First-principles data

Calculations on ordered In0.5Ga0.5P0.75As0.25 [R3m] with BLYP yield a calculated gap between filled and empty levels of 0.175 eV.

Calculations on MgNaRbO2 [C2/c] with DFT (PBEsol) yield a volume of 15.8 Å³/atom.

Calculations on P substituting for S (site 3 of 5) in MgPb2Sn2S5 [R3m] (1 in 15) with r2SCAN meta-GGA yield a lattice constant a of 4.028 Å, a lattice constant c of 51.20 Å, a mean distance from the doped site to its 6 nearest neighbours of 2.775 Å and a change in volume per atom of -0.310 %.

Calculations on the neutral Vac_{S} defect (site 3 of 3) in SnCuGd3S7 [P6_3] (24-atom cell) with DFT (PBEsol) yield a net spin moment of the cell of 42 μB and a largest spin moment on one atom of 6.912 μB.

With HSE06 hybrid DFT, we obtain for Hf2YCa3As6 [C2/m] a density of states within about 0.4 eV of the Fermi level of 0.225 states/eV per atom.

Calculations on Sc2NiGa [P4/mmm] with r2SCAN+rVV10 yield a formation energy of -0.60 eV/atom.

Calculations on the (001) surface of Ti8Ir2Ga [C2/m] (11.9 Å film) with HISS yield a density of states within about 0.2 eV of the Fermi level of 0.517 states/eV per atom.

Calculations on P substituting for O (site 2 of 3) in CaSeO3 [P21/c] (1 in 24) with SevenNet-0 (machine-learned potential) yield a substitution energy of 4.44 eV.

Calculations on Ge substituting for Sb (next to 3 Ag) in Ba2AgAuSb2 [P-6m2] (1 in 8) with optB88-vdW yield a density of states within about 0.4 eV of the Fermi level of 0.264 states/eV per atom.

With r2SCAN+SOC, we obtain for the As_{P} defect in La8P3NS3 [R-3m] (1 in 6) a density of states within about 0.4 eV of the Fermi level of 0.604 states/eV per atom.

Calculations on the Si_{C} defect (site 3 of 3) in Ti8C5 [R-3m] (1 in 10) with DFT (PBEsol) (remark: doubtful: the average over energy may be far from the value at the Fermi level itself, and can even change the other way) yield a density of states within about 0.4 eV of the Fermi level of 0.540 states/eV per atom.

With MS1, we obtain for a Ga2MnMg6(10-10) slab [P-62m] (20.8 Å film) (remark: not the ground state) a calculated band gap of 0.00 eV.